Formula; System; Method; Remark; min E_seg vs. substitutional solute in bulk Cu (E_seg < 0: segregation favored) [eV]
Si at the Σ17 (410)[001] symmetric tilt grain boundary in fcc Cu; one solute atom per 0.79 nm²; GGA-PBEsol; the same calculation in r2SCAN missed its lab check; -0.33